{"compound": "unsupported 5-cation-layer (111) slab cleaved from ferroelectric o-Hf0.5Zr0.5O2 (Pca21)", "system": "polar axis c, Hf and Zr in alternate planes, with 1 × (O replaced by N on the positive face and H⁺ added on the negative face) per 45 Å² cell", "method": "LDA on r2SCAN+rVV10 geometries", "remark": "not checked against measurements", "specific surface energy (mean of both faces, relative to the crystal and free NH3 and H2O at 0 K) [J/m2]": 1.70, "relative energy ΔE with the bulk m-phase (P21/c) and isolated NH3 and H2O at 0 K as reference states [meV per cation]": 526.1, "parent bulk phase energy with the monoclinic (P21/c) bulk set to zero [meV per cation]": 43.3, "energy change ΔE on adding charges to the faces of the bare film by uptake of NH3 and loss of H2O (per pair, negative when favoured) [eV]": 0.647}
{"compound": "substrate-free ZrO2 film 8 cation layers thick, cut parallel to the (112) plane of the tetragonal P42/nmc crystal", "system": "indexed on a 3.6 × 3.6 × 5.2 Å cell, bare", "method": "one-shot HSE06 on r2SCAN+rVV10 orbitals and geometries", "remark": "not checked against measurements; it may have no barrier to the lower form; only metastable", "specific surface energy (mean of both faces) [J/m2]": 1.60, "total energy relative to the bulk m-phase (P21/c) [meV per cation]": 559.9}
{"compound": "a free-standing (110) film of 6 cation layers cut from tetragonal (P42/nmc) HfO2", "system": "indexed on a 3.6 × 3.6 × 5.2 Å cell, with 1 × (O added as a peroxide) on each face per 26 Å² cell", "method": "HSE06 on r2SCAN+rVV10 geometries", "remark": "not checked against measurements; it may have no barrier to the lower form; only metastable", "specific surface energy (mean of both faces, relative to the crystal and free O2 at 0 K) [J/m2]": 1.89, "relative energy (references: bulk monoclinic P21/c and free O2, 0 K) [meV per cation]": 665.7, "magnitude of the vacuum-level step across the film [eV]": 0.00}